Computed values

According to HSE, a ScInN₂(110) slab in P4/mmm (11.5 Å film) (remark: doubtful: the step to a band edge, which was taken from another method's bands, may not hold here) has a calculated direct gap E_g,dir of 1.396 eV.

At the LAK level, a RbYS₂(112̄0) slab in R3̄m (8.2 Å film) shows a calculated direct gap E_g,dir of 2.963 eV.

At the GGA-PBEsol level, a RbNaLi₂O₂(100) slab in Pmn2₁ (3.4 Å film) shows a calculated direct gap E_g,dir of 1.625 eV.

According to HSE06@PBE, an antifluorite Na₂Te(110) slab (12.9 Å film) has a calculated direct gap E_g,dir of 2.776 eV.

According to HSE, SnGe₂SeTe₂ in P3m1 has a calculated direct gap E_g,dir of 0.787 eV.

According to GLLB-SC, Si₃Ge₂C₃ in Fmm2 has a calculated direct gap E_g,dir of 0.966 eV.

At the DFT-LDA level, PbSnTe₂ in P4/mmm (remark: doubtful: the gap is so narrow that the bands may be crossed or inverted) shows a calculated direct gap E_g,dir of 0.050 eV.

At the GGA-PBEsol level, the (100) surface of Cs2SnBrCl5 in I4mm (11.1 Å film) shows a calculated direct gap E_g,dir of 2.404 eV.